MoTeSe on GaSe was studied in r²SCAN+rVV10 with HSE06 band edges (remark: this method failed a lab check: barrier for holes), where its valence band offset Ev(GaSe) − Ev(MoTeSe) equals -0.567 eV.

Within r²SCAN+rVV10 with HSE06 band edges, monolayer SnS stacked on monolayer CdPSe3 (remark: this method failed a lab check: barrier for holes) is found to have a valence band offset Ev(CdPSe3) − Ev(SnS) of -1.11 eV.

Within r²SCAN+rVV10, trigonal PtSe2(0001) on a monoclinic Zn2V2O7(021) substrate is found to have a shortest distance across the interface of 2.73 angstrom and an interface dipole (ID) of -0.856 eV.

Within r²SCAN+rVV10, ZrSc2Te4 (C2/m) is found to have an E_f of -1.3 eV per atom.

Within r²SCAN+rVV10, rhombohedral PtTe(0001) on a tetragonal ZrSiO4(100) substrate is found to have a shortest distance across the interface of 3.15 angstrom and an interface dipole (ID) of -0.106 eV.

Within r²SCAN+rVV10, hexagonal Zn(10-10) on a monoclinic InTaO4(010) substrate (remark: this method failed a lab check: work of separation) is found to have a work of separation W_sep of 1.09 J/m2.

Within r²SCAN+rVV10, rhombohedral B13C2(01-15) on a tetragonal Ir3Si(101) substrate is found to have a work of separation W_sep of 4.01 J/m2, a shortest distance across the interface of 1.93 angstrom and a Φ(B13C2) − Φ(Ir3Si) of -0.735 eV.

trigonal MgI2(0001) on a tetragonal BaMoO4(101) substrate, fit 2 was studied in r²SCAN+rVV10, where its work of separation W_sep equals 0.227 J/m2, its shortest distance across the interface equals 3.36 angstrom and its interface dipole (ID) equals 0.229 eV.

Within r²SCAN+rVV10, Pnma Ni2Si(100) on Im-3m Fe(110) is found to have a work of separation W_sep of 4.22 J/m2, a shortest distance across the interface of 2.26 angstrom and a Φ(Ni2Si) − Φ(Fe) of -0.187 eV.

Within r²SCAN+rVV10, cubic Au(100) on a tetragonal BiOCl(001) substrate (remark: this method failed a lab check: work of separation) is found to have a work of separation W_sep of 0.410 J/m2.

cubic LaS(100) on a tetragonal InGaP2(100) [zincblende (110)] substrate was studied in r²SCAN+rVV10, where its shortest distance across the interface equals 2.91 angstrom and its interface dipole (ID) equals -2.79 eV.

Within r²SCAN+rVV10, tetragonal Ti5Si4(001) on a tetragonal Ba2SnO4(001) substrate is found to have a shortest distance across the interface of 1.71 angstrom and an interface dipole (ID) of 2.76 eV.

Within r²SCAN+rVV10, cubic Ta(110) on a hexagonal CuI(10-10) substrate (remark: this method failed a lab check: work of separation) is found to have a work of separation W_sep of 2.33 J/m2.

F-43m GaSb(110) on F-43m GaN(110) was studied in r²SCAN+rVV10 with HSE06 band edges, where its valence band offset Ev(GaSb) − Ev(GaN) equals 2.15 eV and its conduction band offset Ec(GaSb) − Ec(GaN) equals -0.237 eV.

Mo0.5W0.5Se2 on MoSSe was studied in r²SCAN+rVV10, where its binding energy per unit area equals 17.5 meV/Å^2, its vertical distance between the layers equals 3.54 angstrom and its interfacial dipole shift equals 0.0135 eV.

Within HSE06 + spin-orbit coupling, the In0.75Al0.125Ga0.125As/InAlAs (In fraction 0.75) interface, (001) orientation, at the in-plane lattice constant of In0.625Al0.375As is found to have a conduction band offset Ec(In0.75Al0.25As) − Ec(In0.75Al0.125Ga0.125As) of 0.165 eV, a valence band offset Ev(In0.75Al0.125Ga0.125As) − Ev(In0.75Al0.25As) of 0.0637 eV, a computed bandgap of In0.75Al0.125Ga0.125As of 0.637 eV and a computed bandgap of In0.75Al0.25As of 0.866 eV.

R-3m Bi3Se4(0001) on C2/c YNbO4(010) was studied in r²SCAN+rVV10 with HSE06 band edges (remark: this method failed a lab check: a barrier's change between two metals on one substrate), where its n-type Schottky barrier height equals 1.59 eV and its p-type Schottky barrier height equals 3.59 eV.

tetragonal BaNb7O9(001) on a hexagonal InN(11-20) substrate was studied in r²SCAN+rVV10 (remark: this method failed a lab check: work of separation), where its work of separation W_sep equals 1.92 J/m2.

Within r²SCAN+rVV10, cubic Ba2MgWO6(111) on a rhombohedral Ba3As2O8(0001) substrate is found to have a work of separation W_sep of 1.61 J/m2, a shortest distance across the interface of 2.26 angstrom and an interface dipole (ID) of 0.690 eV.

Fm-3m Cu(110) on P42/nmc HfO2(100), fit 2 was studied in r²SCAN+rVV10, where its shortest distance across the interface equals 1.98 angstrom and its interface dipole (ID) equals 1.54 eV.

tetragonal SrNb4O6(001) on a cubic Al(100) substrate was studied in r²SCAN+rVV10, where its work of separation W_sep equals 1.15 J/m2, its shortest distance across the interface equals 1.94 angstrom and its Φ(SrNb4O6) − Φ(Al) equals -1.24 eV.

Fm-3m Ag(100) on P-3m1 Nd2O2Se(01-11), fit 2 was studied in r²SCAN+rVV10 (remark: this method failed a lab check: work of separation), where its work of separation W_sep equals 0.860 J/m2.

Fm-3m Xe(111) on P-3m1 SrMg2As2(0001) was studied in r²SCAN+rVV10 with HSE06 band edges, where its valence band offset Ev(Xe) − Ev(SrMg2As2) equals -4.63 eV and its conduction band offset Ec(Xe) − Ec(SrMg2As2) equals 0.482 eV.

Within r2SCAN meta-GGA, Ga3Mn2 (P4/m) is found to have a maximum atomic magnetic moment μ_max of 3.43 μ_B, a saturation magnetization of 0.00 T, an absolute value of the spin polarization at EF of 0.00 % and an E(lowest non-FM order) − E(FM) of -84 meV per magnetic atom.

rhombohedral MoS2(0001) on a rhombohedral Al2O3(0001) substrate, fit 2 was studied in r²SCAN+rVV10, where its work of separation W_sep equals 0.471 J/m2, its shortest distance across the interface equals 2.73 angstrom and its interface dipole (ID) equals -0.532 eV.

Within r²SCAN+rVV10 with HSE06 band edges, Fm-3m SrTe(100) on Fd-3m Si(111), fit 3 is found to have a valence band offset Ev(SrTe) − Ev(Si) of -1.38 eV and a conduction band offset Ec(SrTe) − Ec(Si) of -0.293 eV.

P-3m1 CaMg2As2(10-11) on F-43m GaN(110) was studied in r²SCAN+rVV10, where its work of separation W_sep equals 1.09 J/m2, its shortest distance across the interface equals 2.03 angstrom and its interface dipole (ID) equals -0.975 eV.

Within r²SCAN+rVV10, cubic LuMg(110) on a rhombohedral Al6Ge5(10-11) substrate is found to have a shortest distance across the interface of 2.73 angstrom.

tetragonal TiAl3(101) on a hexagonal BaTiSi3O9(11-20) substrate was studied in r²SCAN+rVV10 (remark: this method failed a lab check: work of separation), where its work of separation W_sep equals 1.45 J/m2.

the interface between Cu(111) and rock salt-structured TaN(001) was studied in r²SCAN+rVV10, where its interface distance d_int equals 2.29 angstrom.

Fm-3m BaTe(100) on P21/c TaON(100) was studied in r²SCAN+rVV10 with HSE06 band edges, where its valence band offset Ev(BaTe) − Ev(TaON) equals 1.89 eV and its conduction band offset Ec(BaTe) − Ec(TaON) equals 0.859 eV.

orthorhombic AgCuS(110) on a tetragonal BiOBr(001) substrate, fit 2 was studied in r²SCAN+rVV10, where its work of separation W_sep equals 0.454 J/m2, its shortest distance across the interface equals 2.70 angstrom and its interface dipole (ID) equals -0.790 eV.